Calculated properties

- unsaturated bond on a Ga atom bonded to three As atoms, close to the interface of Al2O3 on In0.5Ga0.5As(110), 1.2 Å into the In0.5Ga0.5As from interface 1, the upper (110) face of In0.5Ga0.5As against Al2O3, total charge 0, reaction: Ga• + H2 → Ga-H + H: LC-ωPBE (remark: one path at one site in one model; not checked against measurements) ΔE of reaction, isolated reactants to isolated products 1.32 eV